First-principles data

According to rev-vdW-DF2, an ordered monolayer of the amine C12H27N (R-NH2 → RNH2*, R = dodecyl) on bare (10$\bar{1}$0) surface of GaN (coverage 2.43 molecules nm⁻², 2 per surface cell) (remark: protons moved, so the layer isn't quite the equation's product) has a number of gauche bonds in the tails of 0 per cell, a mean number of bonds to the surface of 1 per molecule and a mean bond length from the molecule's N to the surface's Ga of 1.92 Å.

According to rev-vdW-DF2, an ordered monolayer of the alkyne C12H5F17 (R-C≡CH → RCC* + ½ H2, R = 1H,1H,2H,2H-perfluorodecyl) on adsorbate-free Au(111) surface (coverage 2.29 molecules nm⁻², 1 per surface cell) (remark: without the herringbone reconstruction) has a number of gauche bonds in the tails of 0 per cell, a mean number of bonds to the surface of 3 per molecule and a mean bond length from the molecule's C to the surface's Au of 2.29 Å.

According to rev-vdW-DF2, an ordered monolayer of the silanetriol C11H26O3Si (O-H* + R-Si(OH)3 → O-Si(OH)2R* + H2O, R = undecyl) on hexagonal 4H-SiC(0001) with one OH per top-layer Si (coverage 4.07 molecules nm⁻², 1 per surface cell) (remark: on the hexagonally stacked one of this polytype's two terraces; the silanes aren't cross-linked) has a number of gauche bonds in the tails of 0 per cell, a mean number of bonds to the surface of 1 per molecule and a bond length from the molecule's Si to the surface's O of 1.66 Å.

At the rev-vdW-DF2 level, an ordered monolayer of the phosphonic acid C11H25O3P (R-PO(OH)2 → RPO3H* + ½ H2, R = undecyl) on adsorbate-free Ni(111) surface (coverage 4.81 molecules nm⁻², 1 per surface cell) shows a number of gauche bonds in the tails of 0 per cell, a mean number of bonds to the surface of 2 per molecule and a mean bond length from the molecule's O to the surface's Ni of 1.97 Å.

According to rev-vdW-DF2, an ordered monolayer of the alcohol C10H5F17O (R-OH → RO* + H*, R = 1H,1H,2H,2H-perfluorodecyl, H* on a surface anion) on bare monoclinic ZrO2(001) (1.86 molecules per nm², 1 per cell) (remark: the reference surface relaxed to a lower form) has a number of gauche bonds in the tails of 0 per cell, a mean number of bonds to the surface of 1 per molecule and a bond length from the molecule's O to the surface's Zr of 2.03 Å.

At the rev-vdW-DF2 level, an ordered monolayer of the thiol C12H23F3S (R-SH → RS* + ½ H2, R = 12,12,12-trifluorododecyl) on bare Ir(111) (3.93 molecules per nm², 1 per cell) shows a number of gauche bonds in the tails of 0 per cell, a mean number of bonds to the surface of 2 per molecule and a mean bond length from the molecule's S to the surface's Ir of 2.34 Å.

According to rev-vdW-DF2, an ordered monolayer of the phosphonic acid C11H25O4P (R-PO(OH)2 → RPO3H* + ½ H2, R = 11-hydroxyundecyl) on bare (100) surface of TiN (coverage 3.2 molecules nm⁻², 2 per surface cell) has a number of gauche bonds in the tails of 0 per cell, a mean number of bonds to the surface of 2 per molecule and a mean bond length from the molecule's O to the surface's Ti of 2.09 Å.

At the rev-vdW-DF2 level, an ordered monolayer of the carboxylic acid C5H10O2 (R-COOH → RCOO* + ½ H2, R = butyl) on adsorbate-free Ti(0001) surface (coverage 5.39 molecules nm⁻², 2 per surface cell) (remark: r2SCAN+rVV10's magnetism here may be an artefact; a carboxylate has bent over, and binds through its carbon too; without spin, though the layer may be magnetic) shows a number of gauche bonds in the tails of 0 per cell, a mean number of bonds to the surface of 9 per molecule, a mean bond length from the molecule's O to the surface's Ti of 2.12 Å and a mean bond length from the molecule's C to the surface's Ti of 2.40 Å.

At the rev-vdW-DF2 level, an ordered monolayer of the phosphonic acid C8H19O3P (R-PO(OH)2 → RPO3H* + ½ H2, R = octyl) on bare NiAl(110) (4.33 molecules per nm², 1 per cell) shows a number of gauche bonds in the tails of 0 per cell, a mean number of bonds to the surface of 2 per molecule and a mean bond length from the molecule's O to the surface's Al of 1.90 Å.

At the rev-vdW-DF2 level, an ordered monolayer of the phosphonic acid C11H23O3P (R-PO(OH)2 → RPO3H* + ½ H2, R = undec-10-enyl) on adsorbate-free Cu(100) surface (coverage 4.51 molecules nm⁻², 2 per surface cell) shows a number of gauche bonds in the tails of 0 per cell, a mean number of bonds to the surface of 2.5 per molecule and a mean bond length from the molecule's O to the surface's Cu of 2.06 Å.

At the rev-vdW-DF2 level, an ordered monolayer of the phosphonic acid C12H24F3O3P (R-PO(OH)2 → RPO3H* + ½ H2, R = 12,12,12-trifluorododecyl) on adsorbate-free Ag(111) surface (coverage 3.97 molecules nm⁻², 2 per surface cell) shows a number of gauche bonds in the tails of 0 per cell, a mean number of bonds to the surface of 3 per molecule and a mean bond length from the molecule's O to the surface's Ag of 2.38 Å.

According to rev-vdW-DF2, an ordered monolayer of the thiol C6H5F9S (R-SH → RS* + ½ H2, R = 1H,1H,2H,2H-perfluorohexyl) on adsorbate-free Al(111) surface (coverage 3.63 molecules nm⁻², 1 per surface cell) has a number of gauche bonds in the tails of 0 per cell, a mean number of bonds to the surface of 2 per molecule and a mean bond length from the molecule's S to the surface's Al of 2.44 Å.

At the rev-vdW-DF2 level, an ordered monolayer of the carboxylic acid C11H5F17O2 (R-COOH → RCOO* + ½ H2, R = 1H,1H,2H,2H-perfluorodecyl) on adsorbate-free Pd(111) surface (coverage 3.81 molecules nm⁻², 1 per surface cell) (remark: r2SCAN+rVV10's magnetism here may be an artefact) shows a number of gauche bonds in the tails of 0 per cell, a mean number of bonds to the surface of 2 per molecule and a mean bond length from the molecule's O to the surface's Pd of 2.10 Å.

At the rev-vdW-DF2 level, an ordered monolayer of the sulfonic acid C8H18O3S (R-SO3H → RSO3* + H*, R = octyl, H* on a surface anion) on bare TiO$_2$(110) in the rutile structure (coverage 2.61 molecules nm⁻², 1 per surface cell) (remark: sensitive to the slab's thickness) shows a number of gauche bonds in the tails of 0 per cell, a mean number of bonds to the surface of 2 per molecule and a mean bond length from the molecule's O to the surface's Ti of 2.09 Å.

At the rev-vdW-DF2 level, an ordered monolayer of the thiol C8H18S (R-SH → RS* + ½ H2, R = octyl) on clean Ta-terminated θ-TaN(0001) (coverage 4.48 molecules nm⁻², 1 per surface cell) shows a number of gauche bonds in the tails of 0 per cell, a mean number of bonds to the surface of 3 per molecule and a mean bond length from the molecule's S to the surface's Ta of 2.55 Å.

At the rev-vdW-DF2 level, an ordered monolayer of the alcohol C10H5F17O (R-OH → RO* + H*, R = 1H,1H,2H,2H-perfluorodecyl, H* on a surface anion) on bare tetragonal SrTiO3(001), SrO-ended (coverage 3.3 molecules nm⁻², 1 per surface cell) shows a number of gauche bonds in the tails of 0 per cell, a mean number of bonds to the surface of 2 per molecule and a mean bond length from the molecule's O to the surface's Sr of 2.52 Å.

At the rev-vdW-DF2 level, an ordered monolayer of the phosphonic acid C11H25O4P (R-PO(OH)2 → RPO3H* + H*, R = 11-hydroxyundecyl, H* on a surface anion) on bare (10$\bar{1}$0) surface of AlN (coverage 3.24 molecules nm⁻², 1 per surface cell) (remark: protons moved, so the layer isn't quite the equation's product) shows a number of gauche bonds in the tails of 0 per cell, a mean number of bonds to the surface of 2 per molecule and a mean bond length from the molecule's O to the surface's Al of 1.75 Å.

At the rev-vdW-DF2 level, an ordered monolayer of the aminosilane C16H34F3NSi (O-H* + R-SiMe2(NMe2) → O-SiMe2R* + HNMe2, R = 12,12,12-trifluorododecyl) on hydroxylated (0001) surface of α-Al$_2$O$_3$ with a bridging OH coverage of 15.3 per nm² (coverage 2.56 molecules nm⁻², 2 per surface cell) shows a number of gauche bonds in the tails of 0 per cell, a mean number of bonds to the surface of 1 per molecule and a mean bond length from the molecule's Si to the surface's O of 1.68 Å.

At the rev-vdW-DF2 level, an ordered monolayer of the thiol C10H5F17S (R-SH → RS* + ½ H2, R = 1H,1H,2H,2H-perfluorodecyl) on adsorbate-free Pt(111) surface (coverage 2.5 molecules nm⁻², 1 per surface cell) shows a number of gauche bonds in the tails of 0 per cell, a mean number of bonds to the surface of 2 per molecule and a mean bond length from the molecule's S to the surface's Pt of 2.31 Å.

At the rev-vdW-DF2 level, an ordered monolayer of the amine C18H39N (R-NH2 → RNH2*, R = octadecyl) on bare Ru(0001) (3.97 molecules per nm², 1 per cell) shows a number of gauche bonds in the tails of 0 per cell, a mean number of bonds to the surface of 1 per molecule and a bond length from the molecule's N to the surface's Ru of 2.24 Å.

At the rev-vdW-DF2 level, an ordered monolayer of the aminosilane C12H29NSi (O-H* + R-SiMe2(NMe2) → O-SiMe2R* + HNMe2, R = octyl) on Si(111), with one OH on each top Si atom (coverage 2.61 molecules nm⁻², 1 per surface cell) shows a number of gauche bonds in the tails of 0 per cell, a mean number of bonds to the surface of 1 per molecule and a bond length from the molecule's Si to the surface's O of 1.68 Å.

According to rev-vdW-DF2, an ordered monolayer of the carboxylic acid C11H5F17O2 (R-COOH → RCOO* + ½ H2, R = 1H,1H,2H,2H-perfluorodecyl) on bare RuAl(110) (3.19 molecules per nm², 2 per cell) (remark: r2SCAN+rVV10's magnetism here may be an artefact) has a number of gauche bonds in the tails of 0 per cell, a mean number of bonds to the surface of 2 per molecule and a mean bond length from the molecule's O to the surface's Ru of 2.11 Å.